Simulation summary

[DFT-r2SCAN] Ge (space group Fd-3m), pure shear stress on the (111) plane in the [-1-12] direction: ε_⊥ (normal to the slip plane) at shear strain γ = 21% = 1.9 %
[DFT-r2SCAN] TiSi2 (space group Fddd), C54 structure, axes b < a < c, in shear on (011) along [0-11], other stresses relaxed: ε_⊥ (normal to the slip plane) at shear strain γ = 21% = 3.1 %, ε_⊥ (normal to the slip plane) at shear strain γ = 24.5% = 3.7 %, ε_⊥ (normal to the slip plane) at shear strain γ = 26.2% = 4.1 %, ε_⊥ (normal to the slip plane) at shear strain γ = 28% = 4.4 %
[DFT-r2SCAN] SiC (space group P63mc), 4H, equibiaxial tensile strain in the (10-10) plane, out-of-plane stress relaxed: perpendicular strain ε_⊥ at an in-plane biaxial strain of 0.8% = -0.2 %, perpendicular strain ε_⊥ at an in-plane biaxial strain of 2% = -0.6 %, perpendicular strain ε_⊥ at an in-plane biaxial strain of 4% = -1.1 %, perpendicular strain ε_⊥ at an in-plane biaxial strain of 6% = -1.5 %, perpendicular strain ε_⊥ at an in-plane biaxial strain of 8% = -1.8 %, perpendicular strain ε_⊥ at an in-plane biaxial strain of 10% = -2.2 %
[DFT-r2SCAN] Ta (space group Im-3m), pure shear stress on the (112) plane in the [-1-11] direction: ε_⊥ (normal to the slip plane) at shear strain γ = 1.4% = 0.1 %, ε_⊥ (normal to the slip plane) at shear strain γ = 3.5% = 0.3 %, ε_⊥ (normal to the slip plane) at shear strain γ = 7% = 0.6 %, ε_⊥ (normal to the slip plane) at shear strain γ = 10.5% = 0.9 %, ε_⊥ (normal to the slip plane) at shear strain γ = 14% = 0.8 %
[DFT-r2SCAN] GaAs (space group F-43m), ordered B-for-Ga substitution (1 per 8 Ga sites), Ga7BAs8 (F-43m), uncharged cell, pure shear stress on (111) along [11-2], other stresses zero: ε_⊥ (normal to the slip plane) at shear strain γ = 21% = 0.2 %, ε_⊥ (normal to the slip plane) at shear strain γ = 24.5% = 0.2 %, ε_⊥ (normal to the slip plane) at shear strain γ = 28% = 0.0 %, ε_⊥ (normal to the slip plane) at shear strain γ = 31.5% = -0.2 %, ε_⊥ (normal to the slip plane) at shear strain γ = 35% = -0.5 %, ε_⊥ (normal to the slip plane) at shear strain γ = 38.5% = -0.8 %
[DFT-r2SCAN] AlN (space group P63mc), wurtzite structure, in shear on (10-10) along [-12-10], other stresses relaxed: ε_⊥ (normal to the slip plane) at shear strain γ = 21% = 2.9 %, ε_⊥ (normal to the slip plane) at shear strain γ = 22.8% = 3.2 %, ε_⊥ (normal to the slip plane) at shear strain γ = 24.5% = 3.5 %, ε_⊥ (normal to the slip plane) at shear strain γ = 26.2% = 3.7 %, ε_⊥ (normal to the slip plane) at shear strain γ = 28% = 3.9 %
[DFT-r2SCAN] Ir (space group Fm-3m), pure shear stress on the (001) plane in the [100] direction: ε_⊥ (normal to the slip plane) at shear strain γ = 1.4% = 0.0 %, ε_⊥ (normal to the slip plane) at shear strain γ = 3.5% = 0.2 %, ε_⊥ (normal to the slip plane) at shear strain γ = 7% = 0.7 %, ε_⊥ (normal to the slip plane) at shear strain γ = 10.5% = 1.6 %
[DFT-r2SCAN] Ru (space group P63/mmc), pure shear stress on the (10-10) plane in the [-12-10] direction (remark: past the first instability in r2SCAN): ε_⊥ (normal to the slip plane) at shear strain γ = 14% = 2.3 %, ε_⊥ (normal to the slip plane) at shear strain γ = 17.5% = 3.6 %, ε_⊥ (normal to the slip plane) at shear strain γ = 19.2% = 4.3 %, ε_⊥ (normal to the slip plane) at shear strain γ = 21% = 5.2 %
[DFT-r2SCAN] Al (space group Fm-3m), pure shear stress on the (111) plane in the [11-2] direction: ε_⊥ (normal to the slip plane) at shear strain γ = 1.4% = 0.0 %, ε_⊥ (normal to the slip plane) at shear strain γ = 3.5% = 0.1 %, ε_⊥ (normal to the slip plane) at shear strain γ = 7% = 0.5 %, ε_⊥ (normal to the slip plane) at shear strain γ = 10.5% = 1.0 %, ε_⊥ (normal to the slip plane) at shear strain γ = 14% = 1.7 %
[DFT-r2SCAN] Si (space group Fd-3m), ordered B-for-Si substitution (1 per 8 Si sites), Si7B (P-43m), uncharged cell, pure shear stress on (111) along [11-2], other stresses zero: ε_⊥ (normal to the slip plane) at shear strain γ = 21% = -0.7 %, ε_⊥ (normal to the slip plane) at shear strain γ = 24.5% = -0.6 %, ε_⊥ (normal to the slip plane) at shear strain γ = 28% = -0.6 %, ε_⊥ (normal to the slip plane) at shear strain γ = 31.5% = -0.7 %, ε_⊥ (normal to the slip plane) at shear strain γ = 35% = -0.3 %, ε_⊥ (normal to the slip plane) at shear strain γ = 36.8% = -0.3 %
[DFT-r2SCAN] SiO2 (space group P3121), α-quartz structure, in biaxial tension in (0001), equal strains in the plane, free along its normal: perpendicular strain ε_⊥ at an in-plane biaxial strain of 26% = -31.7 %, perpendicular strain ε_⊥ at an in-plane biaxial strain of 28% = -34.1 %, perpendicular strain ε_⊥ at an in-plane biaxial strain of 30% = -35.9 %, perpendicular strain ε_⊥ at an in-plane biaxial strain of 32% = -37.4 %
[DFT-r2SCAN] BaTiO3 (space group P4mm), tetragonal perovskite structure, in shear on (001) along [010], other stresses relaxed (remark: in r2SCAN the structure is unstable, or nearly so, even before it's strained): ε_⊥ (normal to the slip plane) at shear strain γ = 12.2% = 5.0 %, ε_⊥ (normal to the slip plane) at shear strain γ = 13.1% = 6.3 %, ε_⊥ (normal to the slip plane) at shear strain γ = 14% = 7.7 %, ε_⊥ (normal to the slip plane) at shear strain γ = 15.8% = 11.3 %, ε_⊥ (normal to the slip plane) at shear strain γ = 17.5% = 15.6 %
[DFT-r2SCAN] WSi2 (space group I4/mmm), C11b, (110) biaxial tension, in-plane ε_1 = ε_2, out-of-plane σ_3 = 0: perpendicular strain ε_⊥ at an in-plane biaxial strain of 0.8% = -0.3 %, perpendicular strain ε_⊥ at an in-plane biaxial strain of 2% = -0.6 %, perpendicular strain ε_⊥ at an in-plane biaxial strain of 4% = -1.3 %, perpendicular strain ε_⊥ at an in-plane biaxial strain of 6% = -1.9 %, perpendicular strain ε_⊥ at an in-plane biaxial strain of 8% = -2.5 %
[DFT-r2SCAN] RuAl (space group Pm-3m), in biaxial tension in (111), equal strains in the plane, free along its normal (remark: run without spin, though a magnetic state lies lower at the highest stress): perpendicular strain ε_⊥ at an in-plane biaxial strain of 0.8% = -0.5 %, perpendicular strain ε_⊥ at an in-plane biaxial strain of 2% = -1.2 %, perpendicular strain ε_⊥ at an in-plane biaxial strain of 4% = -2.1 %, perpendicular strain ε_⊥ at an in-plane biaxial strain of 6% = -2.9 %, perpendicular strain ε_⊥ at an in-plane biaxial strain of 8% = -3.6 %
[DFT-r2SCAN] InP (space group F-43m), (111)[11-2] shear at a constant hydrostatic pressure of 8 GPa, other stress components relaxed, stress and strain relative to the hydrostatic state: ε_⊥ (normal to the slip plane) at shear strain γ = 1.4% = 0.0 %, ε_⊥ (normal to the slip plane) at shear strain γ = 3.5% = 0.0 %, ε_⊥ (normal to the slip plane) at shear strain γ = 7% = 0.0 %, ε_⊥ (normal to the slip plane) at shear strain γ = 10.5% = -0.1 %, ε_⊥ (normal to the slip plane) at shear strain γ = 14% = -0.1 %, ε_⊥ (normal to the slip plane) at shear strain γ = 17.5% = -0.3 %
[DFT-r2SCAN] ZnO (space group P63mc), wurtzite structure, in shear on (11-22) along [11-2-3], other stresses relaxed: ε_⊥ (normal to the slip plane) at shear strain γ = 17.5% = 0.9 %, ε_⊥ (normal to the slip plane) at shear strain γ = 18.4% = 0.8 %, ε_⊥ (normal to the slip plane) at shear strain γ = 19.2% = 0.6 %, ε_⊥ (normal to the slip plane) at shear strain γ = 21% = -1.1 %